At the PBEsol ΔSCF on r2SCAN+rVV10 geometries level, a C atom (in C5H7O2, which has no bond to the surface; bonded to O and 2 C; one of 2 alike) of reacted acetylacetone (enol) (split into C5H7O2 (with no bond to the surface) and H (on N)) on β-Si3N4(0001) with 6.0 NH2 and 6.0 NH per nm² (coverage 0.67 per nm²) (remark: its lab check passed, but had no case like this; other products may be lower) shows a C 1s BE (vs. E_vac of the adsorbate-free surface, one-point calibration to experiment) of 290.45 eV.

According to r2SCAN ΔSCF on r2SCAN+rVV10 geometries, a C atom (bonded to H and 2 C; C-C 1.41 Å; one of 3 alike) of intact adsorbed MgCp2 on amorphous Al₂O₃ surface at a coverage of 7.2 OH per nm² (coverage = 0.90/nm2) (remark: its lab check passed, but had no case like this; one small patch, and a learned potential made the glass; the surface is metastable, as it has a lower form; partly dissociated, with a bond stretched by over 18%; a bond of the surface opens) has a C 1s BE (vs. E_vac of the adsorbate-free surface, one-point calibration to experiment) of 287.85 eV.

At the HSE06 ΔSCF on r2SCAN+rVV10 geometries level, a C atom (in C9H24HfN3; bonded to 2 H, N and C; one of 3 alike) of the adsorbed product of the step O-H* + Hf(NEtMe)4 → O-Hf(NEtMe)3* + HNEtMe on hydroxylated (010) face of beta-Ga₂O₃ bearing 5.8 terminal and 5.8 bridging OH groups per square nanometer (coverage = 0.73/nm2) (remark: its lab check passed, but had no case like this; the product may have lower forms) shows a C 1s BE (vs. E_vac of the adsorbate-free surface, one-point calibration to experiment) of 289.89 eV.

According to PBEsol ΔSCF on r2SCAN+rVV10 geometries, a C atom (in C3H9Si; bonded to 3 H and Si; one of 3 alike) of reacted SiHMe3 (split into C3H9FSi (with F from the slab, with no bond to the surface) and H (on Si)) on (2×1)-reconstructed Si(100) surface with each dimer atom capped by one F (coverage = 0.85/nm2) (remark: its lab check passed, but had no case like this; other products may be lower) has a C 1s BE (vs. E_vac of the adsorbate-free surface, one-point calibration to experiment) of 290.02 eV.